| Crystal | Space group | Theory | Volume [Å³ per atom] |
|---|---|---|---|
| Sc2TlSe | R3m | MS1 | 22.9 |